DFT results

formula	case	theory	remark	result
acac detachment on Al/Ru-terminated RuAl(110) (Al(CH₃CH(CH₂)CH₃)(acac) → Al(CH₃CH(CH₂)CH₃) + acac, all species adsorbed)	acac: acetylacetonate	r2SCAN+rVV10//rev-vdW-DF2	the same calculation in rev-vdW-DF2 missed its lab check; DFT didn't follow the whole path; the slab's lower magnetic state isn't used	barrier height from the adsorbed reactant to the transition state 1.03 eV
polar orthorhombic (Pca21) HfO2 with Y on 12.5% of the cation sites and compensating vacancies on 3.12% of the O sites	(001) film at 0% biaxial strain, one quasi-random Hf28Y4O62 cell, uniform polarization reversal with the polar and spacer layers swapping roles	DFT (r2SCAN)	the same calculation in r2SCAN+rVV10 missed its lab check; real films switch at far lower fields	homogeneous-switching coercive field from the path's steepest slope, forward 9.1 MV/cm; homogeneous-switching coercive field from the path's steepest slope, backward 3.6 MV/cm
unfunctionalized (101̄0) face of ZnO in the wurtzite structure	O atom (in ClMoO2; bonded to Mo) of reacted MoO2Cl2 (split into ClMoO2 (on O and Zn) and Cl (on Zn)), coverage 0.75 per nm²	HSE06 ΔSCF on r2SCAN+rVV10 geometries	not checked against measurements; other products may be lower	ΔBE(O 1s) vs. O bonded to Mo in MoO₂Cl₂(g) -2.46 eV
theta-aluminum(III) oxide	oxygen vacancy, on the O site with 3 Al neighbours at a mean 1.83 Å, net spin 1 μB at charge +1 and 0 μB at charge 0, in a metastable form at charge 0	HISS	one charge is never the lowest (negative U); such values missed their lab check	photoluminescence linewidth at 0 K for recombination of a conduction-band electron with the defect in charge state +1 0.71 eV; full width at half maximum of the emission band at 0 K for hole capture at charge 0 0.77 eV